[HSE06-D3//r2SCAN+rVV10] XeF2 adsorbed on a free monolayer of MoS2, coverage 0.72 per nm², intact (remark: not checked against measurements): adsorption energy, negative when adsorption is favourable = -0.36 eV
[rev-vdW-DF2] SiBr4 adsorbed on Ru(0001)-(2×2)-O with 0.25 ML O in hcp hollows, intact molecule, surface coverage 0.99 nm^-2 (remark: not checked against measurements; at best metastable, as a reacted form is lower in r2SCAN+rVV10): adsorption energy, negative when adsorption is favourable = -1.57 eV
[RPA@PBEsol//r2SCAN+rVV10] HNMe2 adsorbed on fluorinated α-Al2O3(0001), with 15.3 bridging F per nm², coverage 0.73 per nm², intact (remark: not checked against measurements): adsorption energy, negative when adsorption is favourable = -0.16 eV
[r2SCAN+rVV10] acetylacetone (enol) adsorbed on diamond(100)-(2×1), with one H on each dimer atom, intact molecule, surface coverage 0.99 nm^-2 (remark: not checked against measurements): adsorption energy, negative when adsorption is favourable = -0.51 eV
[RPBE//rev-vdW-DF2] SiCl3OC(CH3)(CHC(CH3)(O)) adsorbed on Co/Si-terminated CoSi2(110) (remark: the same calculation in rev-vdW-DF2 missed its lab check; a lower, chelated state may have been missed): surface binding energy of the adsorbate, E_b (negative if bound) = 0.14 eV, formation energy relative to CH4(g), H2O(g), SiH4(g), HCl(g) and H2(g) = 4.19 eV
[RPBE//rev-vdW-DF2] HI on (010)-oriented ScSi with a mixed Sc/Si terminating layer (crystal axes chosen so that c < a < b) (remark: the same calculation in rev-vdW-DF2 missed its lab check): surface binding energy of the adsorbate, E_b (negative if bound) = -0.23 eV
[vdW-DF2] Cu(111) with adsorbed SiH3(NiPr2) and no other surface species or termination layer, intact molecule, surface coverage 1.14 nm^-2 (remark: the same calculation in r2SCAN+rVV10 missed its lab check; at best metastable, as a reacted form is lower in r2SCAN+rVV10): adsorption energy, negative when adsorption is favourable = -0.50 eV
[r2SCAN+rVV10] aniline adsorbed on α-cristobalite SiO2(101) with 2.4 OSiMe3 and 2.4 OH per nm², intact molecule, surface coverage 0.61 nm^-2 (remark: not checked against measurements; distant slab atoms move, so it may depend on the cell's size; one of several forms of this termination): adsorption energy, negative when adsorption is favourable = -0.84 eV
[r2SCAN+rVV10] H2O2 adsorbed on Mo(110), with half a layer of O in threefold hollows (2×1), coverage 0.89 per nm², intact (remark: not checked against measurements; at best metastable, as a reacted form is lower in r2SCAN+rVV10): adsorption energy, negative when adsorption is favourable = -0.97 eV
[r2SCAN+rVV10//rev-vdW-DF2] CH3 adsorbed on Si-terminated C49-TiSi2(021) (axes a < c < b) (remark: the same calculation in rev-vdW-DF2 missed its lab check): surface binding energy of the adsorbate, E_b (negative if bound) = -2.68 eV, E_form using CH4 gas and H2 gas as references = -0.33 eV
[r2SCAN+rVV10] SiH2(NMe2)2 adsorbed on bare NiAl(110), intact molecule, surface coverage 1.08 nm^-2 (remark: this method missed its lab check): adsorption energy, negative when adsorption is favourable = -2.17 eV
[HSE06-D3//r2SCAN+rVV10] atomic Cl adsorbed on bare bixbyite In2O3(111), coverage of 0.56 nm⁻² (remark: not checked against measurements): adsorption energy, negative when adsorption is favourable = -1.94 eV, adsorption energy per half Cl2 molecule consumed, free Cl2 as reference = -0.63 eV